Crystal & Space group & Case & Functional & Remark & Result \\
\hline
MoSi2 & I4/mmm & randomly placed interstitial H atoms, 5.8 per 100 lattice sites & LDA on PBEsol geometries & - & density of states at the Fermi level 0.20 states/(eV atom) \\
3-atom Ta cluster on the Mo(110) surface & - & putative global minimum, unreacted with the surface & r²SCAN+rVV10 & this method missed its lab check & binding energy per atom against isolated adatoms (positive if bound) 0.50 eV; energy to detach one atom as an isolated adatom 0.93 eV; energy per atom relative to the bulk metal 0.73 eV; binding energy per atom against free atoms (positive if bound) 7.58 eV \\
bare Ir(111) facet & - & reaction Et* + H* → C2H6 (ligand's removal by adsorbed hydrogen; following C2H6 → Et* + H*), 1.02 nm² simulation cell & transition-state theory on RPBE//r²SCAN+rVV10 & not checked against measurements & log10 of the rate constant of crossing the barrier in s⁻¹ (100 °C) 5.6; log10 of the rate constant of crossing the barrier in s⁻¹ (200 °C) 7.2; log10 of the rate constant of crossing the barrier in s⁻¹ (300 °C) 8.3; log10 of the rate constant of crossing the barrier in s⁻¹ (400 °C) 9.0 \\
gas-phase reaction Hf(NEt2)4 + H2O → Hf(NEt2)3(OH) + HNEt2 & - & - & ωB97M(2)//PBE0-D3(BJ) & not checked against measurements; the reactants first form a complex; the barrier from the reactants' complex may be much higher & activation enthalpy at 298 K (one step, from separated reactants) -23.8 kJ/mol \\